First-principles data

the reaction Mo(CH2CHCH2)Cp(CO)2* + O* → Mo(CH2CHCH2)Cp(CO)* + CO2* on Mo(110) by r2SCAN+rVV10//rev-vdW-DF2 (remark: this method puts whole depositions too far uphill) -> ΔE_rxn (species adsorbed separately) 1.50 eV
CH₃NC(CH₃)(O)NCH₃* → CH₃NC(CH₃)O* + CH₃N* on Ru(0001) by r2SCAN+rVV10//rev-vdW-DF2 (remark: not checked against measurements) -> ΔE_rxn (species adsorbed separately) -1.63 eV
amorphous SiO₂ film surface with an areal OH density of 4.1/nm², reaction OH* + Hthd → thd* + H2O (Hthd = 2,2,6,6-tetramethyl-3,5-heptanedione (enol)), cell footprint 1.45 nm² by r2SCAN+rVV10 (remark: not checked against measurements; one patch of a glass that a learned potential made; the slab has a lower form) -> energy of the adsorbed products relative to the separated reactants -0.61 eV, ΔE_rxn (separated reactants → separated products) -0.17 eV, by-product desorption energy 0.44 eV
bare TiSi₂ (C54) (001), reaction HfCl4 → HfCl3* + Cl* at a full inhibitor layer of acetylacetone (enol) (bound by Hacac → C5H7O2* + H*; 2.6 per nm²), less one molecule per cell,, cell footprint 1.57 nm² by optB88-vdW//r2SCAN+rVV10 (remark: not checked against measurements; the slab has a lower form) -> energy of the adsorbed products relative to the separated reactants -2.69 eV
the reaction Rh(acac)3* + O* → Rh(CH3C(O)CHC(CH2)O)(acac)2* + OH* on Rh(111), acac: acetylacetonate by rev-vdW-DF2 (remark: this method puts whole depositions too far uphill) -> ΔE_rxn (species adsorbed separately) -0.91 eV
bare W(110), reaction Hf(NMe2)4 → Hf(NMe2)3* + NMe2* (Hf(NMe2)4 = tetrakis(dimethylamido)hafnium) at a full inhibitor layer of 1,3-diisopropylimidazol-2-ylidene (bound by IiPr → C9H15N2* + ½ H2; 1.3 per nm²), 1.48 nm² cell by rev-vdW-DF2//r2SCAN+rVV10 (remark: not checked against measurements) -> energy of the adsorbed products relative to the separated reactants -0.74 eV
hydroxylated monoclinic ZrO₂ (-111) surface with a bridging OH density of 4.5 nm⁻², reaction [C4H8O]H* + Hf(NMe2)4 → [C4H8O]Hf(NMe2)3* + HNMe2 (Hf(NMe2)4 = tetrakis(dimethylamido)hafnium) at a full inhibitor layer of butanal (bound by butanal + H* → C4H9O*; 3.0 per nm²), cell footprint 1.33 nm² by ωB97M-V//r2SCAN+rVV10 (remark: not checked against measurements) -> energy of the adsorbed products relative to the separated reactants -1.41 eV, ΔE_rxn (separated reactants → separated products) -0.56 eV
the reaction BCl3* → BCl2* + Cl* on Ir(111) by RPBE//rev-vdW-DF2 (remark: not checked against measurements) -> ΔE_rxn (species adsorbed separately) -0.44 eV